Formula; Space group; Case; Theory; Remark; Result
MgCuO2; P-6m2; +2% biaxial strain in the (0001) plane, other dimensions held; LDA; -; calculated electronic band gap 0.0 eV
FeCa3Ge2O8; C2/c; -; PBE+U; -; "unit-cell edge length a 9.969 Å; cell length b 5.488 Å; unit-cell parameter c 13.51 Å; interaxial angle β in the conventional cell 90.50 deg"
intermetallic PdPt; P4/mmm; cell parameters taken from PdNi; EAM (force field); -; "C44 141.3 GPa; ν (Hill average) 0.403; longitudinal sound velocity vl (polycrystalline) 5.286 km/s; aggregate shear-wave velocity VS 2.130 km/s; Debye temperature ΘD from the average sound velocity 304.4 K"
Ga2NP; P3m1; ε_biax = -3% in the (0001) plane; GGA-PBE; -; "unit-cell edge length a 3.448 Å; unit-cell parameter c 5.984 Å; mass density 4.971 g/cc; mean NN distance 2.068 Å; shortest center-to-vertex distance in the N coordination polyhedron 1.974 Å; d_max from N to its first coordination shell 2.073 Å"
Ti2Cl3I3; Pm; -; PBE+D3(BJ); -; magnetic moment 0.0 Bohr magnetons per atom
Al3SbAs2; P3m1; shear strain of +6.75% between the [11-20] and [1-100] directions; r²SCAN; -; "E(ε) − E(0) 15.38 meV atom⁻¹; shear stress τ 2.917 GPa"
ScGe2InTe5; P3m1; -; LDA (VWN); doubtful; near-Fermi-level density of states (DOS, window half-width ≈ 0.2 eV) 0.151 states/eV per atom
LiAlF4; R-3m; -; SevenNet-0 (machine-learned potential); -; V/N 9 Å3/atom